Calculated properties

Calculations on a (10$\bar{1}$1)-oriented CeGa$_2$ surface (space group P6/mmm) (Ga-terminated, with Ce beneath) with r²SCAN yield a specific surface energy of 1.03 J m-2.

With r²SCAN, we obtain for a (100)-oriented La$_3$Co$_2$Zn$_2$ surface (space group C2/m) (terminated by a half layer of Co, with a half layer of La and Zn beneath) a WF of 3.12 eV.

Calculations on a (001)-oriented C$_{12}$H$_{10}$Cl$_3$N$_2$Sb surface (space group P$\bar{1}$) (Cl-terminated, with H$_2$Cl beneath) with r2SCAN+rVV10 yield an isotropic surface stress f (tensile positive) of 0.0 N/m.

Calculations on a La-on-Ca substitution (LaCa) in rock-salt calcium oxide (space group Fm$\bar{3}$m) (at the defect's most favorable μ limit) with r2SCAN with HSE06 band edges (remark: further charges may be stable) yield a formation energy (E$_F$ = E$_g$/2) of -1.06 eV.